[ωB97M-V without VV10//ωB97X-D3(BJ)] gaseous ReS3, name: rhenium trisulfide (remark: not checked against measurements): mean static electronic polarizability = 15.8 Å³
[RPBE on rescaled rev-vdW-DF2 geometries] interstitial hydrogen just below the copper (100) surface, 1.7 H atoms/nm², lowest-energy site within 2.15 Å below the surface (remark: the same calculation in rev-vdW-DF2 missed its lab check on pure metals): absorption energy (H taken from gaseous ½ H2, negative if exothermic) = 0.70 eV, energy relative to H on the surface = 0.65 eV